Relaxed structures from a DFT study of Ga on Si's site at the C core of the 90° Shockley partial in SiC (F-43m)

They can include metastable forms and reference structures, such as a clean host or a free molecule. Learned potentials proposed many of the starting structures, and made any amorphous part.

The defect in the dipole's cell (C288GaSi287, charge +1), relaxed in r2SCAN:
576
Lattice="15.0888 -15.1411 0.0158 16.9147 15.1411 -0.0209 0 0 12.3218" pbc="T T T"
C 8.445 -7.875 0.013
Si 15.609 -7.253 0.005
C 15.642 -5.363 0.005
C 20.925 -5.386 0.008
Si 22.698 -4.792 0.024
Si 6.6 -4.699 0.009
Si 17.43 -4.736 0.004
C 22.747 -2.91 0.026
C 27.837 -2.907 0.011
C 6.526 -2.804 0.005
C 12.19 -2.821 0.002
C 17.531 -2.847 0.001
Si 2.876 -2.199 0.009
Si 14.03 -2.198 0.004
C 2.624 -0.309 0.026
C 14.285 -0.313 0.005
Si 0.812 0.324 -0.002
Si 6.047 0.368 0.021
C 16.278 2.211 0
C 27.278 2.174 -0.005
Si 18.084 2.84 -0.003
Si 12.825 2.902 0.001
C 18.155 4.732 0.002
C 23.555 4.693 0.019
C 12.866 4.765 0.007
Si 25.358 5.34 -0.001
Si 14.631 5.38 0.004
Si 19.954 5.35 0.005
C 9.34 7.243 0
C 14.636 7.257 0.007
C 19.968 7.251 0.002
Si 11.103 7.857 0.023
Si 16.401 7.888 0
Si 21.757 7.886 0.005
C 16.363 9.776 -0.004
C 21.731 9.79 -0.005
Si 12.823 10.36 0.008
Si 18.128 10.408 -0.008
C 18.032 12.299 -0.017
Si 14.467 12.912 -0.017
Si 10.923 0.504 0.125
Si 23.565 2.763 0.058
C 11.077 9.722 0.053
Si 24.509 -2.323 0.171
C 25.141 -0.509 0.508
Si 8.799 0.512 1.18
C 26.566 -0.491 1.281
C 13.057 -12.932 1.541
Si 14.817 -12.293 1.546
C 14.741 -10.405 1.546
C 20.032 -10.368 1.531
Si 11.141 -9.789 1.548
Si 16.506 -9.771 1.546
C 11.136 -7.876 1.545
C 16.49 -7.886 1.545
C 21.776 -7.884 1.54
Si 18.259 -7.255 1.545
Si 12.933 -7.249 1.547
C 18.285 -5.377 1.545
C 7.55 -5.296 1.545
C 12.966 -5.348 1.547
Si 20.058 -4.765 1.548
Si 9.366 -4.664 1.509
Si 14.771 -4.729 1.547
C 20.129 -2.891 1.542
C 14.874 -2.836 1.548
C 9.406 -2.731 1.453
Si 11.33 -2.156 1.527
Si 16.693 -2.206 1.541
C 22.104 -0.451 1.494
C 16.93 -0.32 1.528
Si 18.761 0.306 1.502
Si 30.175 0.317 1.506
C 3.263 2.229 1.532
C 13.644 2.222 1.542
C 18.965 2.195 1.53
C 8.448 2.319 1.469
Si 20.807 2.794 1.535
Si 26.287 2.766 1.542
Si 4.982 2.907 1.515
Si 15.428 2.852 1.541
Si 10.202 2.951 1.528
C 15.495 4.738 1.543
C 20.852 4.703 1.542
C 26.263 4.694 1.533
C 10.219 4.796 1.54
Si 6.697 5.404 1.51
Si 11.99 5.384 1.546
Si 17.277 5.367 1.541
C 17.291 7.259 1.541
C 22.669 7.253 1.546
Si 13.748 7.876 1.548
Si 19.072 7.888 1.54
C 13.712 9.753 1.549
C 19.041 9.786 1.534
Si 15.462 10.396 1.536
Si 20.82 10.427 1.533
C 15.37 12.283 1.522
Si 17.109 12.93 1.521
C 16.892 14.822 1.514
Si 23.545 -7.292 1.553
Si 7.546 -7.231 1.556
C 23.538 -5.446 1.564
Si 25.282 -4.828 1.632
C 3.825 -2.814 1.553
Si 21.899 -2.3 1.559
Si 26.948 -2.332 1.563
Si 5.609 -2.151 1.566
C 5.337 -0.261 1.61
C 11.735 -0.296 1.588
Si 3.476 0.346 1.56
Si 13.495 0.335 1.557
C 24.448 2.204 1.633
Si 22.659 5.327 1.563
C 11.988 7.245 1.558
C 25.241 -2.977 1.728
Ga 23.943 0.245 1.95
C 9.088 -0.277 2.912
Si 8.594 -2.112 3.027
C 29.277 -0.334 3.005
Si 21.342 0.246 3.029
Si 27.407 0.273 2.966
Si 7.58 2.953 3.018
C 7.581 4.801 3.045
C 15.718 -12.926 3.086
Si 17.464 -12.284 3.09
C 12.054 -10.418 3.085
C 17.396 -10.403 3.086
Si 13.836 -9.781 3.086
Si 19.149 -9.76 3.081
C 8.444 -7.879 3.094
C 13.824 -7.886 3.085
C 19.13 -7.892 3.084
Si 15.607 -7.257 3.085
Si 20.893 -7.277 3.083
Si 10.238 -7.229 3.082
C 15.642 -5.367 3.085
C 20.898 -5.423 3.089
C 10.256 -5.3 3.071
Si 22.663 -4.85 3.099
Si 12.08 -4.704 3.086
Si 17.427 -4.739 3.085
Si 6.652 -4.643 3.092
C 22.657 -3.028 3.101
C 17.526 -2.852 3.083
C 27.844 -2.899 3.101
C 12.16 -2.803 3.096
C 6.646 -2.671 3.09
Si 2.868 -2.201 3.086
Si 14.021 -2.193 3.091
Si 19.317 -2.232 3.081
C 2.629 -0.308 3.085
C 14.285 -0.308 3.109
C 19.536 -0.343 3.062
Si 0.823 0.325 3.067
Si 16.102 0.324 3.085
Si 10.865 0.355 3.097
C 21.676 2.142 3.093
C 11.015 2.24 3.063
C 16.284 2.211 3.079
C 27.249 2.167 3.055
C 5.826 2.347 3.066
Si 18.091 2.838 3.073
Si 29.039 2.823 3.055
Si 12.792 2.86 3.078
C 12.846 4.737 3.085
C 18.161 4.733 3.078
C 23.552 4.688 3.126
Si 25.358 5.334 3.082
Si 9.344 5.403 3.076
Si 14.62 5.365 3.083
Si 19.961 5.353 3.081
C 14.629 7.246 3.085
C 9.338 7.252 3.085
C 19.978 7.261 3.079
Si 11.106 7.85 3.103
Si 16.397 7.882 3.08
Si 21.772 7.902 3.083
C 11.088 9.702 3.129
C 16.36 9.771 3.076
C 21.763 9.828 3.074
Si 12.824 10.36 3.095
Si 18.124 10.405 3.072
C 18.027 12.296 3.062
Si 14.463 12.917 3.053
Si 6.002 0.503 3.199
Si 23.556 2.757 3.175
Si 24.329 -2.343 3.303
C 23.785 -0.565 3.895
Si 8.118 0.517 4.267
C 22.265 -0.519 4.448
C 26.718 -0.384 4.538
C 13.042 -12.937 4.617
Si 14.81 -12.299 4.624
C 14.736 -10.409 4.627
C 20.031 -10.366 4.63
Si 11.151 -9.78 4.626
Si 16.504 -9.774 4.626
C 11.141 -7.872 4.621
C 16.487 -7.889 4.626
C 21.778 -7.883 4.624
Si 18.257 -7.257 4.624
Si 23.546 -7.284 4.641
Si 7.544 -7.234 4.635
Si 12.935 -7.248 4.624
C 12.969 -5.351 4.622
C 18.281 -5.381 4.626
C 23.543 -5.433 4.649
C 7.549 -5.301 4.632
Si 20.054 -4.774 4.627
Si 9.363 -4.667 4.624
Si 14.773 -4.731 4.625
C 20.118 -2.905 4.628
C 3.81 -2.831 4.621
C 14.878 -2.841 4.625
C 9.4 -2.734 4.622
Si 21.883 -2.341 4.627
Si 26.954 -2.275 4.633
Si 5.579 -2.154 4.626
Si 16.692 -2.207 4.623
C 16.927 -0.32 4.623
Si 3.422 0.341 4.639
Si 13.439 0.343 4.647
Si 18.736 0.311 4.606
Si 30.154 0.311 4.566
C 3.258 2.229 4.619
C 13.634 2.223 4.622
C 18.951 2.201 4.616
C 8.438 2.321 4.554
Si 15.426 2.849 4.618
Si 20.784 2.81 4.617
Si 26.34 2.808 4.632
Si 4.979 2.912 4.621
Si 10.196 2.909 4.599
C 15.493 4.735 4.622
C 20.843 4.714 4.625
C 26.283 4.713 4.617
C 10.216 4.769 4.611
Si 22.649 5.339 4.646
Si 6.699 5.402 4.597
Si 11.985 5.375 4.627
Si 17.277 5.364 4.619
C 11.986 7.238 4.639
C 17.29 7.255 4.619
C 22.665 7.26 4.628
Si 13.748 7.869 4.627
Si 19.071 7.883 4.618
C 13.715 9.744 4.627
C 19.038 9.779 4.612
Si 15.462 10.396 4.614
Si 20.815 10.418 4.612
C 15.369 12.287 4.599
Si 17.11 12.93 4.599
C 16.892 14.824 4.579
Si 25.3 -4.832 4.688
C 25.281 -2.987 4.749
Si 11.293 -2.158 4.651
C 5.183 -0.285 4.677
C 11.572 -0.271 4.693
C 24.563 2.144 4.741
Si 24.978 0.259 4.992
C 7.825 -0.286 5.981
Si 8.321 -2.147 6.099
C 19.617 -0.342 6.112
C 29.363 -0.339 6.119
Si 21.492 0.25 6.061
Si 27.567 0.262 6.075
C 21.688 2.152 6.14
C 5.875 2.256 6.145
Si 29.046 2.831 6.149
Si 7.586 2.939 6.106
C 7.58 4.79 6.131
C 18.032 12.298 6.143
Si 14.471 12.907 6.141
C 15.713 -12.927 6.166
Si 17.459 -12.282 6.17
C 12.056 -10.414 6.168
C 17.397 -10.398 6.167
Si 13.837 -9.778 6.168
Si 19.148 -9.742 6.163
C 8.443 -7.881 6.175
C 13.823 -7.883 6.166
C 19.138 -7.871 6.165
Si 15.607 -7.255 6.167
Si 20.906 -7.255 6.164
Si 10.241 -7.242 6.163
C 15.641 -5.364 6.167
C 20.927 -5.384 6.17
C 10.27 -5.327 6.151
Si 22.7 -4.788 6.187
Si 6.6 -4.699 6.17
Si 12.088 -4.717 6.163
Si 17.429 -4.736 6.166
C 22.753 -2.905 6.19
C 27.846 -2.916 6.168
C 6.525 -2.804 6.166
C 12.188 -2.823 6.163
C 17.529 -2.847 6.165
Si 2.876 -2.199 6.169
Si 14.029 -2.199 6.165
Si 19.327 -2.225 6.159
C 2.625 -0.309 6.185
C 14.284 -0.314 6.167
Si 0.813 0.324 6.157
Si 16.089 0.324 6.155
Si 6.046 0.368 6.182
C 16.277 2.211 6.16
C 27.271 2.157 6.159
C 11.066 2.344 6.155
Si 18.083 2.841 6.156
Si 23.542 2.755 6.222
Si 12.826 2.902 6.161
C 18.154 4.732 6.161
C 23.549 4.683 6.186
C 12.865 4.765 6.167
Si 25.352 5.33 6.161
Si 9.345 5.389 6.15
Si 14.631 5.379 6.164
Si 19.953 5.351 6.164
C 9.341 7.24 6.161
C 14.636 7.256 6.167
C 19.967 7.251 6.162
Si 11.105 7.852 6.183
Si 16.401 7.887 6.16
Si 21.756 7.886 6.165
C 11.082 9.712 6.212
C 16.363 9.775 6.156
C 21.731 9.79 6.155
Si 12.827 10.356 6.167
Si 18.128 10.407 6.152
Si 24.523 -2.317 6.332
Si 10.923 0.504 6.285
C 25.078 -0.494 6.792
Si 8.798 0.512 7.343
C 26.604 -0.492 7.48
C 9.406 -2.732 7.614
C 8.448 2.319 7.63
C 13.058 -12.934 7.701
Si 14.817 -12.293 7.707
C 14.741 -10.405 7.707
C 20.033 -10.368 7.692
Si 11.132 -9.803 7.709
Si 16.507 -9.77 7.707
C 11.13 -7.885 7.706
C 16.492 -7.884 7.706
C 21.777 -7.883 7.701
Si 12.93 -7.254 7.708
Si 18.262 -7.251 7.706
Si 23.547 -7.293 7.714
Si 7.544 -7.233 7.717
C 12.964 -5.352 7.708
C 18.291 -5.37 7.706
C 23.543 -5.447 7.723
C 7.549 -5.298 7.706
Si 20.066 -4.755 7.709
Si 9.365 -4.666 7.67
Si 14.77 -4.73 7.708
C 20.146 -2.872 7.704
C 3.825 -2.814 7.714
C 14.873 -2.837 7.71
Si 21.922 -2.275 7.718
Si 26.967 -2.329 7.718
Si 5.608 -2.151 7.727
Si 11.329 -2.157 7.688
Si 16.691 -2.205 7.704
C 22.168 -0.385 7.656
C 11.734 -0.296 7.749
C 16.927 -0.319 7.691
Si 3.475 0.346 7.721
Si 13.494 0.336 7.718
Si 18.754 0.31 7.665
Si 30.18 0.314 7.664
C 3.263 2.229 7.692
C 13.644 2.223 7.703
C 18.959 2.198 7.692
Si 26.27 2.728 7.706
Si 20.796 2.802 7.695
Si 4.982 2.908 7.676
Si 15.428 2.853 7.702
Si 10.202 2.951 7.69
C 15.495 4.738 7.704
C 20.847 4.708 7.703
C 26.245 4.668 7.695
C 10.22 4.795 7.701
Si 22.654 5.328 7.725
Si 6.697 5.404 7.671
Si 11.991 5.383 7.708
Si 17.277 5.368 7.702
C 11.989 7.243 7.72
C 17.29 7.259 7.702
C 22.667 7.253 7.707
Si 13.749 7.874 7.709
Si 19.072 7.888 7.7
C 13.714 9.75 7.71
C 19.041 9.786 7.696
Si 15.463 10.395 7.697
Si 20.82 10.428 7.694
C 15.373 12.281 7.682
Si 17.111 12.929 7.681
C 16.896 14.821 7.673
Si 25.291 -4.836 7.788
C 5.336 -0.261 7.771
C 24.384 2.11 7.813
C 25.264 -2.993 7.878
Si 23.916 0.233 8.034
C 9.089 -0.277 9.073
Si 27.42 0.27 9.106
C 15.719 -12.926 9.246
C 12.055 -10.419 9.245
C 17.397 -10.402 9.246
Si 13.836 -9.78 9.246
Si 19.15 -9.758 9.242
C 13.824 -7.885 9.246
C 19.133 -7.889 9.244
Si 15.608 -7.255 9.246
Si 20.896 -7.273 9.243
Si 10.237 -7.231 9.243
C 15.644 -5.365 9.246
C 20.903 -5.418 9.248
C 10.255 -5.301 9.232
Si 12.079 -4.705 9.247
Si 17.431 -4.736 9.245
C 17.531 -2.848 9.243
Si 2.867 -2.201 9.248
Si 19.323 -2.225 9.241
Si 8.594 -2.112 9.188
C 2.629 -0.308 9.246
C 19.543 -0.337 9.221
C 29.292 -0.334 9.164
Si 0.823 0.325 9.228
Si 16.1 0.325 9.247
Si 21.341 0.266 9.186
C 11.015 2.24 9.224
C 16.283 2.212 9.241
C 27.252 2.168 9.215
C 5.826 2.347 9.227
Si 18.09 2.84 9.237
Si 29.038 2.823 9.214
Si 12.792 2.86 9.239
Si 7.58 2.953 9.179
C 12.846 4.737 9.247
C 18.16 4.734 9.24
C 7.581 4.801 9.206
Si 25.353 5.33 9.242
Si 9.344 5.403 9.237
Si 14.62 5.366 9.245
Si 19.959 5.354 9.244
C 14.629 7.247 9.248
C 9.339 7.252 9.245
C 19.978 7.262 9.24
Si 16.397 7.883 9.242
Si 21.771 7.903 9.243
C 16.36 9.771 9.238
C 21.762 9.829 9.234
Si 18.124 10.405 9.234
C 18.026 12.296 9.224
Si 14.468 12.918 9.214
Si 17.465 -12.283 9.25
C 8.443 -7.882 9.254
Si 22.669 -4.846 9.255
Si 6.651 -4.643 9.252
C 22.675 -3.021 9.253
C 27.851 -2.903 9.264
C 12.159 -2.804 9.257
C 6.646 -2.671 9.251
Si 14.019 -2.193 9.252
C 14.284 -0.308 9.27
Si 10.865 0.355 9.259
C 21.661 2.155 9.258
Si 23.535 2.762 9.339
C 23.547 4.685 9.285
Si 11.108 7.85 9.265
C 11.091 9.701 9.293
Si 12.827 10.36 9.256
Si 24.355 -2.347 9.427
Si 6.002 0.503 9.361
C 23.845 -0.513 9.888
Si 8.117 0.517 10.428
C 22.307 -0.506 10.571
C 26.755 -0.371 10.683
Si 30.156 0.313 10.725
C 8.438 2.321 10.715
C 16.893 14.824 10.742
C 13.044 -12.935 10.777
Si 14.812 -12.297 10.784
C 14.738 -10.408 10.787
C 20.032 -10.365 10.791
Si 11.154 -9.776 10.786
Si 16.505 -9.772 10.787
C 11.142 -7.869 10.782
C 16.489 -7.887 10.787
C 21.779 -7.881 10.784
Si 18.259 -7.255 10.784
Si 23.547 -7.283 10.8
Si 7.544 -7.232 10.795
Si 12.936 -7.247 10.785
C 18.286 -5.377 10.786
C 23.544 -5.43 10.808
C 7.549 -5.3 10.792
C 12.97 -5.35 10.783
Si 20.059 -4.769 10.786
Si 25.299 -4.824 10.847
Si 9.363 -4.667 10.784
Si 14.774 -4.73 10.785
C 20.132 -2.896 10.784
C 3.81 -2.83 10.782
C 14.879 -2.84 10.785
C 9.4 -2.734 10.783
Si 21.904 -2.333 10.775
Si 26.959 -2.266 10.788
Si 5.579 -2.154 10.787
Si 11.293 -2.158 10.812
Si 16.694 -2.206 10.783
C 5.182 -0.285 10.838
C 16.929 -0.319 10.782
Si 3.421 0.341 10.801
Si 13.439 0.344 10.809
Si 18.739 0.313 10.766
C 3.257 2.229 10.78
C 13.634 2.223 10.783
C 18.951 2.203 10.781
Si 15.425 2.849 10.78
Si 20.784 2.812 10.788
Si 26.347 2.817 10.786
Si 4.979 2.912 10.781
Si 10.196 2.909 10.76
C 15.493 4.736 10.784
C 20.843 4.716 10.789
C 26.285 4.719 10.776
C 10.216 4.77 10.772
Si 22.65 5.343 10.805
Si 6.699 5.403 10.757
Si 11.985 5.375 10.789
Si 17.277 5.365 10.782
C 11.986 7.239 10.803
C 17.29 7.255 10.781
C 22.665 7.262 10.788
Si 13.747 7.87 10.79
Si 19.071 7.884 10.781
C 13.714 9.745 10.792
C 19.038 9.78 10.774
Si 15.461 10.398 10.777
Si 20.815 10.419 10.773
C 15.368 12.288 10.764
Si 17.11 12.931 10.762
C 25.276 -2.971 10.901
C 11.572 -0.27 10.855
C 24.567 2.152 10.885
Si 25.009 0.277 11.073
C 7.825 -0.286 12.141
Si 21.521 0.244 12.22
Si 27.572 0.287 12.221
C 15.713 -12.926 12.327
Si 17.459 -12.282 12.331
C 12.06 -10.407 12.328
C 17.397 -10.398 12.328
Si 13.84 -9.774 12.328
Si 19.148 -9.742 12.324
C 13.825 -7.88 12.327
C 19.137 -7.872 12.325
Si 20.906 -7.256 12.325
Si 10.243 -7.237 12.324
C 10.271 -5.324 12.312
Si 12.09 -4.715 12.323
Si 19.331 -2.226 12.317
Si 8.321 -2.146 12.26
C 19.624 -0.343 12.264
C 29.36 -0.335 12.284
Si 16.091 0.324 12.316
C 21.706 2.147 12.304
C 5.875 2.257 12.306
C 11.066 2.345 12.316
Si 29.052 2.839 12.308
Si 7.586 2.94 12.267
C 7.58 4.79 12.291
Si 9.345 5.391 12.311
